DFT results

| crystal | case | functional | highest vibrational wavenumber in the harmonic approximation [cm^-1] |
|---|---|---|---|
| [Ce(SO<sub>4</sub>)<sub>2</sub>(OH)(H<sub>2</sub>O)<sub>3</sub>]⁻ dissolved in water | distorted dodecahedral, singlet, ligand bound by 4 sulfuryl O; ligand, in any protonation state: sulfate | B3LYP-D4/C-PCM with no outer waters | 3828 |
| [Cu(C<sub>3</sub>H<sub>6</sub>NO<sub>3</sub>)(H<sub>2</sub>O)<sub>4</sub>]⁺ in aqueous solution | octahedral, doublet, ligand bound by 1 amine N and 1 carboxyl O, protonated at alcohol O; ligand, in any protonation state: L-serinate | B3LYP-D4/C-PCM with no outer waters | 3844 |